* SrZr6O2F22 (space group #186): r2SCAN formation energy -4.06 eV/atom
* RbHoSnI6 (space group #149): r2SCAN+rVV10 formation energy -1.25 eV/atom
* Ir2FeSi (space group #123): r2SCAN formation energy -0.41 eV/atom
* CrB-type tantalum monoboride: r2SCAN formation energy -0.89 eV/atom
* NbAuZn (space group I4mm): r2SCAN formation energy -0.19 eV/atom
* Sr6CuZn (space group #38): r2SCAN formation energy -0.01 eV/atom
* NaGaUO5 (space group #15): r2SCAN formation energy -2.67 eV/atom
* Sc5Zn2Sn (space group #140): r2SCAN formation energy -0.45 eV/atom
* Sr3SnSe4 (space group P4/mmm): r2SCAN+rVV10 formation energy -1.89 eV/atom
* Ca3Ag7Ge4 (space group #44): r2SCAN formation energy -0.30 eV/atom
* CoV2O6 (space group C2/c): r2SCAN+U formation energy -2.13 eV/atom
* scheelite LiErF4: r2SCAN formation energy -4.10 eV/atom